First-principles data

Task: estimate the PBEsol result for In5AlN3As3 [No. 156].
Answer: average DOS within approximately ±0.4 eV of the Fermi level 0.203 states/eV per atom

Task: estimate the r2SCAN result for BaRh2Sb2 [No. 139] (cell parameters taken from BaRh2As2).
Answer: average DOS within approximately ±0.2 eV of the Fermi level 0.463 states/eV per atom